DFT results

| formula | symmetry | case | functional | remark | result |
|---|---|---|---|---|---|
| rhombohedral AlLaBi2O6 | R3, No. 146 | - | HSE06 | - | onset of strong absorption (10 per μm) 4.334 eV; reflectance at 589 nm 14.54 %; refractive index at 589 nm 2.232; extinction coefficient at 589 nm 0.000; refractive index at 193 nm 2.503; extinction coefficient at 193 nm 1.364 |
| trigonal Zn5Cd3S4Se4 | P3m1, No. 156 | under 6 GPa | HSE06 | - | change in volume -7.927 % |
| cubic Ni5CoTe8 | F-43m, No. 216 | - | SevenNet-l3i5 (machine-learned potential) | - | volume 21.9 Å³/atom |
| Y3IrAl3SnGe | P-6 | -0.75% uniaxial strain along [11-20] | SOGGA | - | density of states within about 0.2 eV of the Fermi level 0.264 states/eV per atom |
| cubic GaCsCl3 | Fm-3m, No. 225 | - | r2SCAN | - | longitudinal speed of sound in a polycrystal 3.291 km/s; transverse speed of sound in a polycrystal 1.801 km/s; elastic Debye temperature 194.7 K |
| cubic Fe15Pt | Pm-3m, No. 221 | uniaxial strain ∥ [001]: +0.5% | MEAM (force field) | - | energy relative to the unstrained cell 0.147 meV/atom; uniaxial stress, positive in tension 0.783 GPa |
| monoclinic HgSn2MgSe4 | P2/m, No. 10 | - | PET-OMat-S (machine-learned potential) | - | volume 25.4 Å³/atom |
| monoclinic Zn2TlI5 | C2, No. 5 | - | r2SCAN | doubtful | hole mass (harmonic mean over directions) 1.082 m_e |